compound  symmetry  case  theory  remark  result
monoclinic HfO2  P21/c  F on O's site next to Ti on Hf's site, charge 0, spin 1/2, on the O site with 3 Hf at a mean 2.08 Å, about C1 symmetry, nucleus: Hf with 7 O at 2.04 to 2.25 Å, 3.32 Å from the atom with the most spin  PBEsol on HSE06 geometries  -  local spin population from Voronoi analysis 0.001 electrons
zinc-blende GaP  F-43m  N on P's site next to a vacancy of P, charge 0, spin 1/2, about C1 symmetry, nucleus: P with 4 Ga at 2.35 to 2.38 Å, 6.16 Å from the atom with the most spin  r2SCAN on HSE06 geometries  this charge is never the stable one  local spin population from Voronoi analysis 0.027 electrons
C-type yttrium sesquioxide  -  V_Y–N_O, charge -1, spin 1/2, on the Y site with 6 O at a mean 2.28 Å, about C1 symmetry, nucleus: Y with 5 O at 2.25 to 2.30 Å and 1 N at 2.41 Å, 2.41 Å from the atom with the most spin  hybrid DFT (HSE06)  this charge is never the stable one  local spin population from Voronoi analysis 0.005 electrons; PAW-sphere s spin population of the atom -0.001 electrons; N_p↑ − N_p↓ in the atom's PAW sphere -0.001 electrons; d-orbital spin population in the atom's PAW sphere 0.006 electrons; f-projected spin magnetization within the atom's PAW sphere 0.002 electrons
hexagonal La2O3  P-3m1  Si on La's site, charge 0, spin 1/2, about Cs symmetry, nucleus: La with 7 O at 2.33 to 2.76 Å, 3.86 Å from the atom with the most spin, mean of 2 alike  r2SCAN on HSE06 geometries  this charge is never the stable one; probably depends on the cell's size  local spin population from Voronoi analysis 0.007 electrons
elemental silicon  -  Se_Si–As_Si, charge 0, spin 1/2, about C3v symmetry, nucleus: Si with 4 Si at 2.36 Å, 4.46 Å from the atom with the most spin, mean of 3 alike  hybrid DFT (HSE06)  probably depends on the cell's size  local spin population from Voronoi analysis 0.002 electrons; PAW-sphere s spin population of the atom 0.001 electrons
cubic diamond (carbon)  -  Mg_C–Be_C, charge 0, spin 1, about C3v symmetry, nucleus: C with 3 C at 1.49 to 1.51 Å and 1 Mg at 2.00 Å, with the most spin, mean of 3 alike  r2SCAN on HSE06 geometries  -  local spin population from Voronoi analysis 0.420 electrons
3C-carborundum  -  Cu_Si defect, 3C polytype, charge +1, spin 1, about C3v symmetry, nucleus: C with 3 Si at 1.87 to 1.89 Å and 1 Cu at 2.00 Å, 2.0 Å from the atom with the most spin, mean of 3 alike  r2SCAN on HSE06 geometries  -  local spin population from Voronoi analysis 0.343 electrons
hafnium zirconate  Pc  Mn_Hf defect, polar orthorhombic phase, Hf and Zr in alternate (001) planes, charge -1, spin 2, about C1 symmetry, nucleus: O with 1 Mn at 1.97 Å, 1 Hf at 2.07 Å and 1 Zr at 2.20 Å, 1.97 Å from the atom with the most spin  r2SCAN on HSE06 geometries  -  local spin population from Voronoi analysis -0.004 electrons
gallium mononitride  -  H_i–Mn_Ga, charge 0, spin 5/2, about C3v symmetry, nucleus: Mn with 1 H at 1.90 Å and 4 N at 2.00 to 2.46 Å, part of the defect and with the most spin  hybrid DFT (HSE06)  -  local spin population from Voronoi analysis 4.414 electrons; PAW-sphere s spin population of the atom 0.049 electrons; N_p↑ − N_p↓ in the atom's PAW sphere 0.066 electrons; d-orbital spin population in the atom's PAW sphere 4.230 electrons
gallium monoarsenide  -  Au_Ga defect, charge +1, spin 3/2, about C3v symmetry, nucleus: As with 4 Ga at 2.45 to 2.46 Å, 6.21 Å from the atom with the most spin, mean of 3 alike  hybrid DFT (HSE06)  the ground state is unsure  local spin population from Voronoi analysis 0.036 electrons; PAW-sphere s spin population of the atom 0.002 electrons; N_p↑ − N_p↓ in the atom's PAW sphere 0.020 electrons
HfSiO4  I41/amd  Al on Si's site next to P on Si's site, charge -1, spin 1/2, about C1 symmetry, nucleus: P with 4 O at 1.60 to 1.69 Å, part of the defect and with the most spin  PBEsol on HSE06 geometries  this charge is never the stable one  local spin population from Voronoi analysis 0.441 electrons
tetragonal strontium titanium trioxide  -  Pt_Ti defect, charge -1, spin 1/2, about C1 symmetry, nucleus: Ti with 6 O at 1.81 to 2.06 Å, 3.94 Å from the atom with the most spin  DD-PBE0 on HSE06 geometries  some of the distortion may be the host's own  local spin population from Voronoi analysis 0.053 electrons
wurtzite AlN  P63mc  Se on N's site, charge 0, spin 1/2, about Cs symmetry, nucleus: Se with 4 Al at 2.28 to 2.36 Å, part of the defect, 2.36 Å from the atom with the most spin  hybrid DFT (HSE06)  -  local spin population from Voronoi analysis 0.000 electrons
rutile tin(IV) oxide  -  Pt_Sn defect, charge +1, spin 1/2, about D2h symmetry, nucleus: Pt with 6 O at 1.94 to 2.00 Å, part of the defect and with the most spin  hybrid DFT (HSE06)  -  local spin population from Voronoi analysis 0.446 electrons; PAW-sphere s spin population of the atom 0.002 electrons; N_p↑ − N_p↓ in the atom's PAW sphere 0.001 electrons; d-orbital spin population in the atom's PAW sphere 0.441 electrons
monoclinic zirconium(IV) oxide  P2_1/c  Pd_Zr defect, charge +1, spin 1/2, about C1 symmetry, nucleus: Pd with 6 O at 1.94 to 2.11 Å, part of the defect, 2.0 Å from the atom with the most spin  DD-PBE0 on HSE06 geometries  a lower, rearranged state exists  local spin population from Voronoi analysis 0.064 electrons
alpha-quartz silicon(IV) oxide  P3_221  V_O–S_O, charge +1, spin 1/2, about C1 symmetry, nucleus: Si with 3 O at 1.61 to 1.62 Å and 1 S at 2.10 Å, 3.45 Å from the atom with the most spin  hybrid DFT (HSE06)  this charge is never the stable one  local spin population from Voronoi analysis 0.018 electrons; PAW-sphere s spin population of the atom 0.003 electrons; N_p↑ − N_p↓ in the atom's PAW sphere 0.005 electrons; d-orbital spin population in the atom's PAW sphere 0.002 electrons